{"formula": "bare (001) face of TiSi₂ in the C54 structure versus a-SiO₂ with an areal OH density of 4.1 nm⁻²", "case": "initial uptake of bis(2,4-dimethylpentadienyl)ruthenium with no inhibitor, p_precursor = 10 Pa", "xc": "transition-state theory on rev-vdW-DF2//r2SCAN+rVV10 (no better than guessing on published processes)", "remark": "this method missed its lab check on sticking probabilities; first steps on ideal surfaces, not a film's selectivity; one patch of a glass that a learned potential made; the slab has a lower form; this approach missed its lab check on selectivity; uptake on SiO2 is rough; uptake on TiSi2(001) may be too high", "decades of uptake selectivity, TiSi₂(001) over SiO₂, at 150 °C": 9.5, "decades of uptake selectivity, TiSi₂(001) over SiO₂, at 250 °C": 8.4, "decades of uptake selectivity, TiSi₂(001) over SiO₂, at 350 °C": 7.9}